Calculated properties

CsRbK2Lu4P4O2 in Amm2
functional: HSE
mean Cs–neighbor distance (14 nearest neighbors): 3.815 Å

tetragonal Hf12In3Mg in P4/mmm, #123, neutral In_Hf defect (site 4 of 5), 32-atom cell, from the pure elements
functional: MACE-MPA-0 (machine-learned potential)
formation enthalpy: -0.1 eV

cubic Ir7W in Fm-3m, #225, neutral Ir_W defect, 32-atom cell
functional: GGA-PBEsol
density of states within about 0.4 eV of the Fermi energy: 0.823 states/eV per atom

cubic InPd3 in Pm-3m, #221, Cu_In defect, 25% Cu
functional: HSE
density of states within about 0.4 eV of the Fermi energy: 0.579 states/eV per atom

rhombohedral Al7Ti6 in R-3m, #166, neutral V_Ti defect (16-fold site), 52-atom cell
functional: HSE
density of states within about 0.4 eV of the Fermi energy: 0.414 states/eV per atom

NaIrPb2O6 in R3, V substituting for Pb (site 1 of 2), 1 in 6
functional: r²SCAN-L
remark: doubtful: it includes the strain energy of another functional's geometry
substitution energy: -3.9 eV

orthorhombic Ag25Ge2 in Immm, #71, close pair
functional: DFT-LDA
remark: doubtful
density of states within about 0.4 eV of the Fermi energy: 0.243 states/eV per atom

monoclinic BrCs2Fe2I5 in Cm, #8
functional: GGA-PBEsol
heat of formation: -0.9 eV atom⁻¹

cubic CsO6Te2 in Fd-3m, #227, neutral V_Cs defect, 36-atom cell
functional: GGA-PBEsol
density of states within about 0.4 eV of the Fermi energy: 0.084 states/eV per atom

In2GeSTe2 in P3m1, neutral In vacancy (next to 3 S and 3 Te), 24-atom cell
functional: TASK
density of states within about 0.4 eV of the Fermi energy: 0.184 states/eV per atom

trigonal BaF6NiSr in P3m1, #156
functional: GGA-PBEsol
isotropic shear modulus μ (Hill approximation): 32.27 GPa
VRH-averaged elastic modulus E: 85.61 GPa
maximum zone-centre phonon frequency ω_max of the modelled cell: 469.6 cm-1
highest spin magnetic moment among all atomic sites: 1.656 μ_B
Poisson's ratio (Voigt–Reuss–Hill average): 0.326
longitudinal wave speed cL in a polycrystal: 4.755 km s⁻¹

Co2FeAl in Fm-3m, Ga substituting for Al, 1 in 8
functional: r²SCAN
density of states within about 0.4 eV of the Fermi energy: 0.395 states/eV per atom
spin polarization P close to the Fermi level: -7.04 %
net μ_spin per cell: 40.42 μ_B
highest spin magnetic moment among all atomic sites: 2.953 μ_B

alpha-NbPt3 (100), 9.1 Å film
functional: r²SCAN
workfunction: 5.0 eV

YRu2Ge2 in I4/mmm, (100) surface, 4.2 Å film
functional: HSE
computed energy band gap: 0.0 eV

Ge9Si5 in Imm2, Al substituting for Ge (site 1 of 9), 1 in 18
functional: GFN1-xTB (tight binding)
computed energy of the lowest unoccupied state relative to the highest occupied state: 0.000 eV

Ba2TaN3 in C2/c, (001) surface, 6.6 Å film
functional: r²SCAN
conduction band minimum below the vacuum level: 1.4 eV